DFT-PBEsol run on oxygen interstitial at the coincident-site interface joining RuAl(110) to the N-terminated TiN(111) face, 1 solute per 1.64 nm², 13:21 surface unit cell match, twist angle 11.3°, TiN strain 1.7% and -1.2% (remark: the same calculation in r2SCAN missed its lab check; an idealized interface, with no sites tried inside the TiN) finished: Rice-Wang strengthening energy per solute atom (positive = strengthening, negative = embrittling), solute remaining on the RuAl surface = -1.85 eV